First-principles data

AlHg2LiTe4 in Pmn21
functional: HSE06
theoretical least direct gap: 1.58 eV
theoretical band gap with spin-orbit coupling: 1.28 eV